First-principles data

crystal & system & theory & remark & ¹⁷O quadrupolar coupling constant C_Q [MHz] \\
\hline
amorphous In-Ga-Zn oxide (In:Ga:Zn = 3:1:1) & O atom (bonded to 4 In; 3.30 Å from the defect) at an O vacancy holding one H (charge -1; as H on metal; the missing O was bonded to 2 In and 1 Ga; nearest metals In at 2.0 Å, Ga at 2.2 Å, In at 2.3 Å, In at 3.4 Å and Ga at 3.6 Å) & HSE06 on r2SCAN geometries & such values missed their lab check; a learned potential made the glass; metals trap two of the electrons, and in HSE06 such forms are almost never as stable as charge +1 & -2.12 \\